Simulation summary

trigonal HfZr2Se6 in No. 163, biaxial ε_∥ = -1%, (0001) plane / HSE12s / theoretical direct gap E_g,dir 1.633 eV
Sr8NbRuO12 in R-3 / DFT-PBEsol / magnetization M 0.0 Bohr magnetons per atom